Calculated properties

Within LDA (VWN)+SOC, 1T-TaS$_2$ [No. 164] (under biaxial strain of +1.2% in the (0001) plane) is found to have a density of states within about 0.2 eV of the Fermi level of 0.585 states/eV per atom and a mean Fermi velocity of 4.686 10⁵ m/s.

Rb$_2$HfCl$_4$Br$_2$ [No. 87] was studied in DD-RSH-CAM, where its calculated band gap equals 7.1 eV.

GaAl$_2$P$_2$N [No. 44] was studied in DFT-PBEsol, where its hole mass (harmonic mean over directions) equals 0.315 m_e, its shear modulus (Hill average) equals 55.44 GPa, its Young's modulus (Hill average) equals 141.9 GPa, its Poisson's ratio (Hill average) equals 0.280 and its Vickers hardness (empirical estimate) equals 8.371 GPa.

Within LAK, Z-phase NbCrN (sheared by +3% between the [100] and [001] axes) is found to have a calculated band gap of 0.0 eV.